First-principles data

[the study of doping limits (r2SCAN, against HSE06's band edges)] barium digermanate (Cmce, no. 64): n-type doping limit below the conduction-band bottom = 0.02 eV, p-type doping limit above the valence-band top = 1.29 eV
[HSE06] PrVO3 (Pnma) (remark: 4f moments left out): largest atomic moment = 1.49 μB, magnetisation = 0.00 T, lead of parallel spins over the best other order = -23 meV per magnetic atom
[r2SCAN+D4] 1T'-molybdenum ditelluride: barrier to sliding = 3.04 meV/Å², barrier to sliding, at the harder gap if there are two = 3.04 meV/Å²
[vdW-DF-cx] Bi2Sn2Se5 (P-3m1, no. 164): elongation of the equilibrium shape = 1, flatness of the equilibrium shape = 2.47, share of the equilibrium shape on its main form of face = 50 %, mean surface energy of the equilibrium shape = 0.30 J/m², formation energy of a 5 nm particle = -0.331 eV per atom, sphericity of the equilibrium shape = 0.76